Calculated properties

When the elementary step CCHNH* → CCHN* + H* at the Co/Si-terminated (110) surface of CoSi2 is calculated with harmonic transition-state theory on rev-vdW-DF2 (remark: this method missed its lab check on barriers), the log10 of the forward rate constant in s⁻¹ at 200 °C is 2.1, the log10 of the forward rate constant in s⁻¹ at 300 °C is 4.1, the log10 of the forward rate constant in s⁻¹ at 400 °C is 5.5 and the common logarithm of the rate constant of the back reaction in s⁻¹ per site, at 300 °C and unit coverages is 4.6.
When the point defect P_O in bixbyite indium oxide [Ia-3] (charge +2, spin 1/2, about C1 symmetry, nucleus: O with 1 P at 1.61 Å and 2 In at 2.25 to 2.26 Å, 1.61 Å from the atom with the most spin) is calculated with HSE06 (remark: this charge is never the stable one), the PAW-sphere p spin population of the atom is 0.086 electrons.